formula & symmetry & method & remark & net spin moment [Bohr magnetons per atom] & observed \\
\hline
CuCd(SeO3)2 & P21/c & LAK & - & 0.10 & - \\
tetragonal CeC2 & I4/mmm & PBEsol & - & 0.00 & - \\
cubic NbC & - & AM05 & - & 0.00 & - \\
ErFeO3 & Pnma & PBE & in its own antiferromagnetic order; 4f moments left out & 0.00 & - \\
Fe2As & No. 129 & r2SCAN & - & 1.84 & - \\
AlB2-type MnB2 & - & SCAN & in its own antiferromagnetic order & 0.00 & saturation moment per atom = 0.0833 μB (AlB2 type, bulk magnetic measurements) \\
NbCo3 & No. 186 & rev-vdW-DF2 & - & 0.47 & NbCo3 (C15, Fd-3m): saturation moment per atom = 0.128 μB \\
MoPt2-type VPt2 & - & r2SCAN0 & in its own antiferromagnetic order & 0.00 & - \\